Calculated properties

Formula, Symmetry, System, Theory, Remark, Result
Li4AgCl5, R3m, [1-100] axis strained uniaxially by +1%, DFT-HSE06, -, computed Eg^dir 4.213 eV
YScIn2N4, P4mm, -, DFT-r2SCAN, -, E_form -1.00 eV atom⁻¹
CuCdZn5Se7, R3m, -, DFT-HSE06, -, computed VBM–CBM gap 0.00 eV
Mg4CuGa, I422, -, DFT-PBEsol, -, electron-phonon resistivity at 300 K 9.0 μΩ cm
PtPdAgSb, F-43m, -, DFT-r2SCAN, -, volume per atom 17.2 A^3/atom
La4PAsSb2, P2/m, -, optB88-vdW, -, mean density of states in a window of roughly ±0.2 eV centred on EF 0.115 states/eV per atom
Hg3Te2F2, I213, -, DFT-r2SCAN, -, volume per atom 25.8 A^3/atom
In3GaSbAs3, Amm2, -, DFT-r2SCAN, without LO-TO splitting, maximum zone-center phonon frequency (no LO-TO splitting) 231 cm^-1